Simulation summary

Formula, Symmetry, System, Functional, Remark, Result
RhIrO4, Cmmm, "(1 0 0) surface plane, film thickness 12.8 Å", DFT-r2SCAN, -, work function 6.57 eV
In2AlPAs2, Cm, "neutral As-on-In antisite, 30-atom cell, from the pure elements", PBEsol+D3, doubtful: it includes the strain energy of another functional's geometry, formation energy 1.59 eV
ordered GaAs0.5Sb0.5, Pmm2, "tin at the arsenic position (site 1 of 2), site fraction 1/6", DFT-PBE, -, lattice constant a 4.256 Å; lattice constant b 12.88 Å; lattice constant c 6.001 Å; mean distance from the doped site to its 4 nearest neighbours 2.639 Å; change in volume per atom 1.919 %
LuYO3, C2/m, -, MACE-MPA-0+D3(BJ) (machine-learned potential), -, formation energy -3.81 eV per atom
TaP, P-6m2, "(11-20) surface plane, film thickness 6.6 Å", DFT-PBEsol, -, surface energy 2.82 J/m²
InCu3O2, R-3m, "zinc at the indium position, site fraction 1/4", DFT-PBE, -, substitution energy 0.51 eV
CaZnO2, P3m1, "chlorine at the oxygen position (site 6 of 6), doped with 16.7% chlorine", DFT-PBEsol, -, lattice constant a 3.578 Å; lattice constant c 17.68 Å; mean distance from the doped site to its 4 nearest neighbours 2.559 Å; change in volume per atom 13.54 %
LiCdO2, R-3m, "(11-20) surface plane, film thickness 9.6 Å", DFT-PBEsol, -, surface energy 0.97 J/m²